Calculated properties

thermal ALD of Mo on Mo(110) using Mo(C6H6)(CO)3 and HCHO, doses: 10 Pa for 2 s then 100 Pa for 10 s, with 5 s purges
functional: a mean-field microkinetic model on r2SCAN+rVV10//rev-vdW-DF2 (worse than guessing on published processes)
remark: this model missed its lab check; the model has no sink for the precursor's carbon, so any that stays limits growth; saturation is unsure, as dense layers rebuild the surface; no growth of Mo, with solid C favoured; that may be false, as this functional puts deposition too far uphill
net Mo growth per cycle at 300 °C: 0.00 atoms/nm²

thermal MoF6/Si2H6 ALD of MoSi2 on tetragonal MoSi2(110) with Mo/Si termination, doses: 10 Pa for 2 s then 100 Pa for 10 s, with 5 s purges
functional: a mean-field microkinetic model on r2SCAN+rVV10//rev-vdW-DF2 (worse than guessing on published processes)
remark: this model missed its lab check; some by-products' volatility is assumed; saturation is unsure, as dense layers rebuild the surface; no growth of MoSi2; that may be false, as this functional puts deposition too far uphill; the amount may depend on the film's assumed reach
net Mo growth per cycle at 100 °C: 0.00 atoms/nm²
net Si growth per cycle at 100 °C: 0.00 atoms/nm²
net Mo growth per cycle at 200 °C: 0.00 atoms/nm²
net Si growth per cycle at 200 °C: 0.00 atoms/nm²

Mo2N deposited by thermal ALD (MoF6 pulse, then NH3 pulse) on Mo/N-terminated β-Mo2N(001), doses: 10 Pa for 2 s then 100 Pa for 10 s, with 5 s purges
functional: a mean-field microkinetic model on rev-vdW-DF2 (worse than guessing on published processes)
remark: this model missed its lab check; the model lacks some of a nitride's states, so a lack of growth may be false; saturation is unsure, as dense layers rebuild the surface; no growth of Mo2N; that may be false, as this functional puts deposition too far uphill
net Mo growth per cycle at 100 °C: 0.00 atoms/nm²
net N growth per cycle at 100 °C: 0.00 atoms/nm²
net Mo growth per cycle at 300 °C: 0.00 atoms/nm²
net N growth per cycle at 300 °C: 0.00 atoms/nm²
net Mo growth per cycle at 400 °C: 0.00 atoms/nm²
net N growth per cycle at 400 °C: 0.00 atoms/nm²

thermal ALD cycle MoCl5 → purge → SiH2I2 → purge for Mo5Si3 on the Si-terminated (110) surface of Mo5Si3, doses: 10 Pa for 2 s then 100 Pa for 10 s, with 5 s purges
functional: a mean-field microkinetic model on r2SCAN+rVV10//rev-vdW-DF2 (worse than guessing on published processes)
remark: this model missed its lab check; some by-products' volatility is assumed; no growth of Mo5Si3; that may be false, as this functional puts deposition too far uphill; the amount may depend on the film's assumed reach
net Mo growth per cycle at 300 °C: 0.00 atoms/nm²
net Si growth per cycle at 300 °C: 0.00 atoms/nm²
net Mo growth per cycle at 400 °C: 0.00 atoms/nm²
net Si growth per cycle at 400 °C: 0.00 atoms/nm²